Computed values

Task: estimate the r²SCAN result for the 90° Shockley partial in aluminum phosphide (F-43m) (Burgers vector 1/6⟨112⟩, line along ⟨110⟩, glide plane (111), core structure: glide set, with the single-period reconstruction, dipole array with cores 19 Å apart) (remark: not checked against measurements; the cell has little or no gap, so it may not be converged).
Answer: smallest bond angle (at the Al core) 97 degrees and largest bond angle (at the Al core) 136 degrees

Task: estimate the r²SCAN result for the Frank partial of vacancy type in InAs (F-43m) (Burgers vector 1/3⟨111⟩, line along ⟨110⟩, fault plane (111), lowest core structure found, dipole array with cores 16 Å apart) (remark: not checked against measurements; the cell has little or no gap, so it may not be converged).
Answer: smallest bond angle (at the In core) 88 degrees and largest bond angle (at the In core) 145 degrees

Task: estimate the r²SCAN result for the 30° Shockley partial in gallium phosphide (F-43m) (Burgers vector 1/6⟨112⟩, line along ⟨110⟩, glide plane (111), core structure: glide set, with its core atoms paired along the line, dipole array with cores 19 Å apart) (remark: not checked against measurements).
Answer: smallest bond angle (at the Ga core) 88 degrees, largest bond angle (at the Ga core) 128 degrees, lowest change in an atom's Voronoi volume from the bulk (at the Ga core) -4.7 % and highest change in an atom's Voronoi volume from the bulk (at the Ga core) 8.5 %

Task: estimate the r²SCAN result for the Frank partial of vacancy type in CdTe (F-43m) (Burgers vector 1/3⟨111⟩, line along ⟨110⟩, fault plane (111), lowest core structure found, dipole array with cores 22 Å apart) (remark: not checked against measurements).
Answer: smallest bond angle (at the Cd core) 60 degrees, largest bond angle (at the Cd core) 146 degrees, lowest change in an atom's Voronoi volume from the bulk (at the Cd core) -10.4 % and highest change in an atom's Voronoi volume from the bulk (at the Cd core) 19.9 %